{"compound": "Ti6AlInO2", "space_group": "Amm2", "method": "DFT-r2SCAN", "mean distance from Al to its 11 nearest neighbours [Å]": 2.832}